Computed values

| Formula | Symmetry | System | Functional | Remark | Result |
|---|---|---|---|---|---|
| CuO | P4₂/mmc | S substituting for O (SO), substitution level 1/16 | HSE06 hybrid DFT | doubtful: a missing or small moment may come from starting with too little spin, or none | density of states within about 0.4 eV of the Fermi level 0.380 states/eV per atom |
| MoZr₂Ge₂ | P4/mbm | - | PET-OMat-S (machine-learned potential) | - | bulk modulus 147 GPa |
| LaAuO | P4/nmm | (101) surface, 14.1 Å film | HSE06 hybrid DFT | - | theoretical band gap 0.81 eV |
| Al₂GaN₂P | P1 | neutral P vacancy defect (VP) (next to 3 Al and 1 Ga), 24-atom supercell | r²SCAN+rVV10 | - | theoretical gap between filled and empty levels 0.000 eV |
| Cd₂Rb₂SSe₂ (110) | C2/m | 12.2 Å thick film | r2SCAN meta-GGA | - | electron affinity 2.07 eV |
| Sc₆Mg₂CO | Fm3̄m | Zn substituting for Mg (ZnMg), substitution level 1/6 | MACE-MPA-0 (machine-learned potential) | - | substitution energy -0.64 eV |
| MnBaF₄ (010) | Cmc2₁ | 22.6 Å thick film | r²SCAN+rVV10 | not the ground state | ionization energy 4.21 eV |
| CsNdHgSe3 | Cmcm | K substituting for Cs, 1 in 6 | DFT (PBEsol) | - | lattice constant a 4.319 Å; lattice constant b 15.65 Å; lattice constant c 11.12 Å; mean distance from the doped site to its 10 nearest neighbours 3.736 Å; change in volume per atom -0.954 % |
| PdLa₂Ge₂ | C2/m | - | vdW-DF3-opt1 | - | density of states within about 0.2 eV of the Fermi level 0.610 states/eV per atom |
| InHf₅ | P6̄2m | Zr substituting for Hf (ZrHf) (next to 10 Hf and 2 In), substitution level 1/30 | r2SCAN meta-GGA | - | density of states within about 0.4 eV of the Fermi level 0.732 states/eV per atom |
| Fe8Al3 | R-3m | (10-11) surface, 3.4 Å film | DFT (PBEsol) | - | net moment 1.77 μB/atom |
| Sr7Bi3O2 | I4/mmm | neutral O vacancy, 24-atom cell, from the pure elements | r²SCAN+D4 | - | defect formation energy 6.79 eV |
| Ga₅Ru₆Ta | Cmmm | - | PET-MAD-S 1.6 (machine-learned potential) | without LO-TO splitting | top optical phonon 242 cm-1 |
| damiaoite (In₂Pt) | - | Cd substituting for Pt (CdPt), Cd doping level: 25% | MS2 | - | density of states within about 0.4 eV of the Fermi level 0.393 states/eV per atom |
| Al₂CrNb₃C₂ (112̄0) | P3m1 | 4.6 Å thick film | HSE06 hybrid DFT | doubtful: it includes the strain energy of another functional's geometry | surface energy 2.63 J/m2 |
| Zr10NiSnSb4 | C2 | neutral Sn-on-Zr antisite (6-fold site), 32-atom cell, from the pure elements | PET-OMat-S (machine-learned potential) | - | defect formation energy 1.24 eV |